Simulation summary

Q: What does r2SCAN+rVV10 give for (001)-oriented polar orthorhombic Hf0.5Zr0.5O2 (space group Pca2_1) between short-circuited oxygen-terminated IrO2(100) electrodes (8 cation planes thick, ordered alloy, rutile IrO2 strained to fit the film, abrupt single-domain model, polarization counted from cubic fluorite, with 1/2 O removed and 1/2 F added for each outermost cation at its top interface, polarized away from the top interface) (remark: not checked against measurements; the reference film became distorted at an interface)?
A: The top-interface CBO shift from the stoichiometric-interface value is -0.76 eV.

Q: What does PBE0-D3(BJ) on r2SCAN+rVV10 geometries give for the reaction Te-O + H2O → Te-OH + H-O of one molecule with one Te-O bond in amorphous TeO2 (at one 2.13 Å bond picked for a low transition state, with the attacked Te bonded to 4 O, and the leaving O to 2 Te at an angle of 112° to the bond) (remark: barely checked against measurements; a learned potential made the glass; probably about 0.2 eV too low, to judge by coupled cluster on molecules; a higher saddle may lie on the way)?
A: The relative TS energy ΔE_TS (w.r.t. the gas-phase reactant and guest-free glass) is 0.07 eV.

Task: estimate the RPBE result for Si diffusion along the Σ11 (113)[1-10] symmetric tilt grain boundary in bcc Mo (remark: the same calculation in r2SCAN missed its lab check).
Answer: migration energy of the Si–vacancy pair on Mo sites along [1-10] 1.47 eV, migration energy of the Si–vacancy pair on Mo sites along [33-2] 2.25 eV, Si interstitial(cy) migration barrier along [1-10] 0.97 eV and Si interstitial(cy) migration barrier along [33-2] 2.39 eV

Q: What does RPBE//r2SCAN+rVV10 give for the reaction Al(OiPr)2* + F* → Al vacancy + AlF(OiPr)2(g) at a top Al atom (originally bonded to 6 F) on six-coordinate site of α-AlF3(01-12) (1.92 nm² surface cell) (remark: not checked against measurements; a state may be metastable)?
A: The etch product desorption energy is 2.54 eV.

Task: estimate the DFT-r2SCAN result for an In atom (bonded to 6 O at 2.09 to 2.36 Å) in amorphous 2:1:3 indium-gallium-zinc oxide (defect-free, melt-quenched sample 5) (remark: such values missed their lab check, which had only other elements; a learned potential made the glass).
Answer: quadrupole coupling constant C_Q of ¹¹⁵In -207 MHz and electric-field-gradient (EFG) asymmetry η 0.11

Q: What does RPBE on rescaled rev-vdW-DF2 geometries give for penetration of atomic boron into the aluminum-terminated (100) surface of NiAl (B coverage 1.5 atoms/nm², from the most stable surface site to the most stable subsurface site up to 2.15 Å deep) (remark: not checked against measurements; the saddle leads to a state with a displaced host atom)?
A: The overall energy barrier without zero-point correction is 2.18 eV.

Q: What does r2SCAN (VASP) give for Ga substituting for Al at the (111) coherent twin boundary in scandium trialuminide (Al3Sc) in Pm-3m (reflection twin)?
A: The Bader charge on Ga at the site closest to the fault plane is -1.2 e, the distance from Ga on the site closest to the fault plane to its nearest Al neighbor is 2.720 angstrom, the off-site shift Δr(Ga) at the site closest to the fault is 0.04 angstrom, the QTAIM charge of Ga at a site remote from the fault is -1.0 e, the shortest Ga–Sc bond length far from the fault is 2.873 angstrom and the off-center displacement of Ga far from the fault is 0.00 angstrom.

Q: What does ωB97M-V//r2SCAN+rVV10 give for the reaction AsH3(g) → AsH2* + H* (dissociative adsorption; AsH2 goes to the Ga atom and H to the As atom) at two bonded surface atoms (bare Ga and bare As) on clean GaAs(110), strained by −3.0% in its plane (1.27 nm² cell) (remark: r2SCAN+rVV10 missed its lab check on barriers)?
A: The barrier height referenced to the adsorbed state is 1.50 eV, the transition-state energy relative to the separated reactants is 0.85 eV and the ΔE‡_rev is 0.95 eV.

Q: What does RPBE//rev-vdW-DF2 give for the reaction Ir(EtCp)(cod)* → Ir(cyclo[C(CHCH3)CHCHCHCH])(cod)* + H* on Ir(211) (cod: 1,5-cyclooctadiene) (remark: an adsorbate's ring lies on the surface, and has nearly left its metal)?
A: The activation barrier relative to the adsorbed reactant is 0.81 eV.

Q: What does PBEsol on r2SCAN geometries give for a Ru-on-Mo substitution (Ru(Mo)) in Mo3Al in Pm-3n (remark: not checked against measurements)?
A: The defect formation energy of dissolved Ru, chemical potentials fixed by bulk Ru and bulk Mo is 0.19 eV.

Task: estimate the DFT-r2SCAN result for amorphous SiOₓ (x = 1.5) containing one interstitial Ag atom (net charge 0, mean of the cells) (remark: not checked against measurements; the glass is a bond-switching model; charge or spin leaves the guest in some cells).
Answer: migration barrier over 10 Å from the lowest-energy site 1.12 eV

Task: estimate the DFT-r2SCAN result for a Pt-on-Al substitution (Pt(Al)) in corundum (aluminum oxide) (lowest-energy configuration for each charge state) (remark: the supercell may bias an open shell's anisotropy; not checked against measurements).
Answer: biaxial strain coefficient of the formation energy ((001) plane, tensile strain positive) in charge state -1, Fermi energy at the valence-band maximum -419 meV/% and formation energy strain slope, uniaxial tension ∥ [100], q = -1, E_F − E_VBM = 0 -148 meV/%

Task: estimate the RPBE//rev-vdW-DF2 result for the reaction Sc(Me-amd)3* + H* → Sc(Me-amd)2* + HMe-amd* on Sc/Si-terminated ScSi(010) (axes c < a < b) (HMe-amd: N,N'-dimethylacetamidine, Me-amd: N,N'-dimethylacetamidinate) (remark: the saddle is only one stage's, and another may be higher; DFT didn't follow the whole path).
Answer: ΔE‡ from the separately adsorbed reactants 1.62 eV

Q: What does RPBE//rev-vdW-DF2 give for CH3CH/HfN(100) with mixed Hf/N termination (remark: the same calculation in rev-vdW-DF2 missed its lab check)?
A: The formation energy relative to CH4(g) and H2(g) is 2.40 eV.

Task: estimate the DFT-r2SCAN result for F on O's site next to N on O's site in rutile SnO2 in P42/mnm (charge 0, C2v symmetry, atom: the defect's F, with 3 Sn as neighbours).
Answer: highest single-atom vibrational wavenumber with all other atoms frozen 438 1/cm, single-atom vibrational frequency along the axis of intermediate stiffness with all other atoms frozen 272 1/cm and Einstein wavenumber along the softest principal axis (all other atoms fixed) 195 1/cm

Task: estimate the ωB97M-V//r2SCAN+rVV10 result for the reaction O-SiH2(NEt2)* + H2O → O-SiH2(OH)* + HNEt2 (co-reactant's ligand exchange; following O-H* + SiH2(NEt2)2 → O-SiH2(NEt2)* + HNEt2; the grafted Si is bonded to one O of the surface) on monoclinic HfO2(-111) with hydroxyl coverages of 2.3 OH/nm² (terminal) and 2.3 OH/nm² (bridging) (1.31 nm² surface cell) (remark: not checked against measurements; the by-product is still bonded).
Answer: reaction energy excluding product desorption (separated reactants to adsorbed products) -0.54 eV and energy of desorption of the gaseous product 0.16 eV